DFT results

According to SevenNet-l3i5 (machine-learned potential), neutral Ni on the Ge site (Ni_Ge) (9-fold site) in Hf2TiNi4Ge4 (Immm) (33-atom cell, from the pure elements) has a defect formation enthalpy ΔH_f of 0.9 eV.